First-principles data

We ran harmonic transition-state theory on RPBE//rev-vdW-DF2 on the reaction Ru(acac)2(CO)2* + O* → Ru(acac)(CO)2* + CH3C(O)2CHC(CH3)O* on Ru(0001) (acac: acetylacetonate) (remark: a ligand is bound by another atom than usual; only an estimate, as no saddle converged) and found that its log10 of the backward rate constant in s⁻¹ (300 °C, per site at unit coverages) is 8.4.